DFT-PBEsol gives Ga2AlSbAs2 (#119) a volume of 24.6 A^3/atom.